First-principles data

We ran PBEsol on HSE06 geometries on interstitial Ag in alpha-Al2O3 [R-3c] (charge 0, spin 1/2, about C3 symmetry, nucleus: O with 3 Al at 1.80 to 1.90 Å and 1 Ag at 2.22 Å, 2.46 Å from the atom with the most spin, mean of 3 alike) (remark: this charge is never the stable one) and found that its isotropic hyperfine interaction with the oxygen-17 nucleus is -141 MHz, its anisotropic ¹⁷O hyperfine coupling constant b (A∥ = a + 2b) is -14.5 MHz, its eQV_zz/h at the ¹⁷O nucleus is 1.90 MHz and its site spin magnetisation (Voronoi-cell integration) is 0.103 electrons.

We ran HSE06 hybrid DFT on the complex formed by Ta incorporated on the Hf sublattice and Si incorporated on the Hf sublattice in monoclinic hafnium(IV) oxide [P2_1/c] (charge 0, spin 1/2, about C1 symmetry, nucleus: O with 3 Hf at 2.06 to 2.14 Å, 2.72 Å from the atom with the most spin) and found that its isotropic hyperfine interaction with the oxygen-17 nucleus is -33.0 MHz, its anisotropic ¹⁷O hyperfine coupling constant b (A∥ = a + 2b) is -3.30 MHz, its eQV_zz/h at the ¹⁷O nucleus is -0.87 MHz, its asymmetry parameter of the electric-field-gradient (EFG) tensor is 0.49, its site spin magnetisation (Voronoi-cell integration) is 0.039 electrons and its spin-up minus spin-down s occupation in the atom's PAW sphere is 0.004 electrons.

We ran PBEsol on HSE06 geometries on Ge on Zr's site next to Nb on Zr's site in monoclinic ZrO2 [P21/c] (charge -2, spin 1/2, about C1 symmetry, nucleus: O with 1 Nb at 2.02 Å and 2 Zr at 2.11 to 2.16 Å, 2.02 Å from the atom with the most spin) and found that its isotropic hyperfine interaction with the oxygen-17 nucleus is 3.83 MHz, its anisotropic ¹⁷O hyperfine coupling constant b (A∥ = a + 2b) is -3.38 MHz and its site spin magnetisation (Voronoi-cell integration) is 0.033 electrons.